First-principles data

1. BBr₃ adsorbed on the hydroxylated α-Al₂O₃ (0001) surface (15.3 bridging OH nm⁻²), undissociated, 0.73 molecules/nm²: r²SCAN+rVV10 (remark: a bond of the surface opens) surface deformation energy 1.66 eV, ΔE_def of the adsorbate 2.07 eV, interaction energy between the deformed adsorbate and the deformed surface -5.34 eV, E_c^nl contribution to E_ads -0.41 eV, adsorption ΔZPE 0.03 eV, maximum harmonic frequency of the adsorbate 972 cm^-1
2. Si(110) surface with each topmost Si atom bonded to one H atom, etch step (*Si)(*SiH)SiF2 + HF(g) + H2O(g) → (*SiH)SiF3 + *SiH + H2O(g) (HF breaking the Si-Si back bond, with H2O as the proton's relay; once the site has reacted with 1 HF), computational cell spanning 1.25 nm² in the surface plane: HSE06-D3(BJ)//r²SCAN+rVV10 with a ωB97M-V cluster correction (remark: not checked against measurements) coadsorption energy E_coads of both reactant molecules (negative = bound) -0.76 eV, net energy change from isolated reactants to isolated products -2.02 eV, ΔE_rxn from isolated reactants to adsorbed products (before desorption) -2.04 eV, E_des of the gaseous product 0.01 eV
3. pristine Ru(0001) compared to a-Al₂O₃ with a surface OH density of 7.2 per nm², initial uptake of isopropoxodimethylaluminium after the inhibitor acetic acid (100 Pa; a layer with a one-molecule gap in each cell wherever it stays), precursor partial pressure 10 Pa: transition-state theory on rev-vdW-DF2//r²SCAN+rVV10 (no better than guessing on published processes) (remark: this method missed its lab check on sticking probabilities; first steps on ideal surfaces, not a film's selectivity; one patch of a glass that a learned potential made; the limits are for a further step that takes 1 s or no time; the slab has a lower form; this approach missed its lab check on selectivity; uptake on Al2O3 may be too low; uptake on Ru(0001) may be too low) lower limit of log10 of the uptake-rate ratio Ru(0001)/Al₂O₃ at 350 °C 3.5, upper bound on log10 of the uptake-rate ratio, Ru(0001) to Al₂O₃, at 350 °C 5.4
4. gas-phase dissociative electron attachment e⁻ + InMe2(NH3) → InMe(NH3)⁻ (as loosely held pieces) + CH3: r²SCAN-D4//ωB97X-D3(BJ) (remark: not checked against measurements) thermochemical threshold at 0 K 1.13 eV
5. gas-phase reaction SnH3(SMe) → SnH3 + SMe: PBE0-D3(BJ) (remark: not checked against measurements) bond strength as the dissociation enthalpy at T = 298 K 277.9 kJ mol⁻¹, reaction entropy at 298 K and 1 bar 148 J/(mol K)
6. GaClI → GaCl + I (gas phase): ωB97M-V//ωB97X-D3(BJ) (remark: not checked against measurements) ΔE_diss(0 K) 0.76 eV
7. an extra Ru atom in amorphous Zn2SiO4, charge +1, Fermi level at mid-gap, mean over cells' lowest sites: r2SCAN (remark: not checked against measurements; a learned potential made the glass) solution energy with respect to elemental bulk Ru 2.20 eV, solution energy with a gas-phase Ru atom as reference -4.07 eV
8. Si-Si bond cleavage in SiH₂F-SiH₃ (a cluster model of silicon) by F⁻ in aqueous solution, explicit solvation by 3 further H2O, 1 mol dm⁻³ etchant, by an associative mechanism: r²SCAN-D4/SMD//B3LYP-D4 (remark: this method missed its lab check; the change with temperature is unreliable; rough, as its top isn't a saddle) log10 of the Eyring rate constant per bond (s⁻¹) at 80 °C and 1 M etchant 1.3
9. gas-phase ion-pair formation e⁻ + i-C3F7 → CF3CCF3⁺ (rearranged) + F⁻ + e⁻, parent molecule: heptafluoroisopropyl radical: ωB97M-V//ωB97X-D3(BJ) (remark: not checked against measurements) thermochemical threshold at 0 K 9.80 eV
10. an isolated pair of neutral Mo and Hf atoms, lowest electronic state found, spin-unrestricted: scalar-relativistic CCSD(T) (remark: unlike r2SCAN's) excess of α over β electrons at an interatomic distance of 1.6 Å 0.00
11. otherwise hydrogen-terminated Ge(110) surface, band of the symmetric Si-H stretch of SiH3 bonded to Ge (one mode per cell) at the reacting site after the step SiH4(g) → SiH3* + H* (at two bonded surface atoms (bare Ge and bare Ge)), cell covering 1.4 square nanometres: r²SCAN+rVV10 (remark: not checked against measurements; this method's intensities are noisy on Si and Ge, and weak ones by twofold or more; the product may have lower forms) infrared band strength per cell for out-of-plane polarisation 30 km/mol
12. oxygen interstitial defect in amorphous In-Ga-Zn oxide of metal composition In:Ga:Zn = 1:2:1, site relaxing to a peroxide at q = 0, with O–Ga = 1.97 Å and O–Zn = 2.06 Å on one O, O–In = 2.15 and 2.16 Å on the other: HSE06 (relaxed in HSE06) (remark: a learned potential made the glass; not checked against measurements, and a related check on crystals missed; one site in one model) charge-state transition level (0/-1) under the CBM 0.16 eV, charge-state transition level (-1/-2) under the CBM 1.53 eV, charge-state transition level (0/-2) referenced to the VBM 1.98 eV, acceptor ionization energy (0/-1) 2.66 eV, charge-state transition level (-1/-2) referenced to the VBM 1.29 eV
13. bare NiSi(010), in the setting Pnma, whose b is the shortest axis, surface Ni atom (bonded to 4 Si, and to Cl of the adsorbate; 0.2 Å above the adsorbate-free surface's top heavy atom) beside reacted GaCl3 (split into Cl2Ga (on Ni and Si) and Cl (on Si)), coverage 0.89 per nm²: PBEsol ΔSCF on r²SCAN+rVV10 geometries (remark: its lab check passed, but had no case like this; the thin slab distorts; the surface is metastable, as it has a lower form; its calibration, in a metal, may not carry over; other products may be lower) Ni 2p3/2 core-electron binding energy (CEBE) from E_F on a scale anchored to one measured line 852.79 eV
14. low-density a-InGaZnO₄ (ρ = 5.24 g/cm³), In atom (neighbours O at 2.04, 2.11, 2.16 and 2.51 Å; nearest metal Zn at 3.05 Å; 1.94 Å from the defect) with the most spin in its sphere at an O vacancy holding one H (charge 0; as H on metal; the missing O was bonded to 2 In and 1 Zn; nearest metals In at 1.8 Å, In at 1.9 Å, Zn at 2.2 Å, Zn at 2.5 Å and In at 3.5 Å): LAK on r²SCAN geometries (remark: not checked against measurements; a learned potential made the glass; the isotropic part lacks core polarization; this form is never the stable one in HSE06) isotropic hyperfine parameter a for In-115 2721 MHz, principal hyperfine parameter A_ii of ¹¹⁵In (smallest in magnitude) 2638 MHz, ¹¹⁵In HFCC (intermediate-magnitude principal component) 2643 MHz, largest-magnitude principal value of the ¹¹⁵In hyperfine tensor 2882 MHz
15. clean TiN(100), reaction [C5H4N]* + MoO2Cl2 → Cl* + [C5H4N]MoO2Cl* at a full inhibitor layer of pyridine (bound by pyridine → C5H4N* + ½ H2; 4.5 per nm²), less one molecule per cell,, surface cell area 1.78 nm², p = 10 Pa: transition-state theory on optB88-vdW//r²SCAN+rVV10 (remark: not checked against measurements; from a constrained structure, not a true saddle; the adsorbed precursor is ionized, so this holds only at about one per cell; the top may be a constrained point on the way into the layer; with estimated vibrations) base-10 logarithm of the unimolecular rate constant from the adsorbed state in s⁻¹ at 400 °C 5.1
16. bare W(110) slab, reaction [C5H7O2]* + MoOCl4 → Cl* + [C5H7O2]MoOCl3* at a full inhibitor layer of acetylacetone (enol) (bound by Hacac → C5H7O2* + ½ H2; 2.7 per nm²), cell footprint 1.48 nm²: r²SCAN+rVV10 (remark: other bonds change too) length of the reacting Mo–O bond in the transition-state structure 2.10 angstrom, length of the reacting Mo–Cl bond in the transition-state structure 3.18 angstrom, length of the reacting Cl–W bond in the transition-state structure 2.40 angstrom
17. gas-phase dissociative ionization e⁻ + MoCl(NMe2) → Mo(NMe2) + Cl⁺ + 2 e⁻: B2GP-PLYP-D3(BJ)//ωB97X-D3(BJ) (remark: not checked against measurements) thermochemical threshold at 0 K 17.54 eV
18. Ni adatom defect in free-standing monolayer WSe₂ (2H phase): rev-vdW-DF2 (remark: not checked against measurements) neutral-state formation energy with face-centred cubic nickel as the reference phase 2.08 eV
19. the gas-phase ion-pair formation e⁻ + Sn(NH2)2 → Sn(NH2)⁺ + NH2⁻ + e⁻: ωB97M-V//ωB97X-D3(BJ) (remark: not checked against measurements) thermochemical threshold at 0 K 9.13 eV
20. aqueous [Y(C3H2O4)(H2O)5]⁺, capped trigonal prismatic, singlet, ligand bound by 2 carboxyl O; ligand, in any protonation state: malonate: B3LYP-D4/C-PCM with 12 explicit outer waters average Y–O(carboxyl) bond length 2.278 angstrom, average Y–OH₂ bond length 2.382 angstrom, count of donated hydrogen bonds to outer-sphere water 10, number of hydrogen bonds accepted from outer-sphere water molecules 6
21. baddeleyite-type HfO₂, complex of a vacancy on the oxygen sublattice and lanthanum at the hafnium position (V_O–La_Hf), O site surrounded by 3 Hf atoms averaging 2.08 Å away, m_tot(q = +2) = 1 μB, m_tot(q = +1) = 0 μB: HISS total mass-weighted distortion ΔQ (+2/+1) 3.71 amu^½ Å, peak atomic displacement for the +2/+1 charge-state pair 0.26 angstrom
22. Ti₂AlC (space group No. 194), bound H–vacancy pair, with the vacancy on the Ti site,, 3-fold Ti-coordinated H, one Al atom transferred from the Al to the Ti sublattice: r2SCAN nearest H–Ti separation 1.96 angstrom, off-centre distance of hydrogen from the closest ideal aluminum site (vacated) 1.36 angstrom
23. amorphous InGaO_x (In/Ga = 3/1), In atom (bonded to 6 O; to 5 O without the defect; 2.69 Å from the defect) at interstitial H (charge -1; as a hydroxyl; nearest metals In at 2.7 Å, In at 2.7 Å, In at 2.7 Å, In at 2.8 Å and In at 2.9 Å): LAK on r²SCAN geometries (remark: such values missed their lab check, which had only other elements; a learned potential made the glass; it may ionize in a larger cell; metals trap two of the electrons, and in HSE06 such forms are almost never as stable as charge +1) QCC C_Q for In-115 101 MHz
24. reaction of adsorbed cyclo[C(CHCH)CHCHCHCH] with adsorbed O to adsorbed cyclo[C(CHCH)CCHCHCH] and OH on Rh(211): optB88-vdW//rev-vdW-DF2 (remark: the same calculation in rev-vdW-DF2 missed its lab check) barrier height from the separately adsorbed reactants 1.06 eV